First-principles data

Ti<sub>2</sub>Au<sub>2</sub>C (R-3m, #166) by MACE-MPA-0 (machine-learned potential) → formation energy -0.59 eV per atom
CsRbH<sub>2</sub> (R3m, #160) by optB88-vdW → elastic Debye temperature 170.2 K
W<sub>2</sub>SnS<sub>3</sub>Se<sub>3</sub> (Cm, #8), (001) in-plane biaxial strain of -1.6% by PET-OMat-S+D3(BJ) (machine-learned potential) → energy relative to the unstrained cell 5.286 meV/atom, mean in-plane stress, positive in tension -2.646 GPa
CdHfN<sub>2</sub> (I-42d, #122) by hybrid DFT (HSE06) → computed band gap 2.46 eV